CuAl2-type In2Cu (I4/mcm) (+3% shear strain between [001] and [100]) was studied in HISS, where its calculated band gap equals 0.0 eV.
Within r²SCAN, InAl₂B₂N₅ (Imm2, no. 44) (+1.5% uniaxial strain along [001]) is found to have a lowest optical phonon at the zone centre (negative if imaginary) of 132.0 cm⁻¹.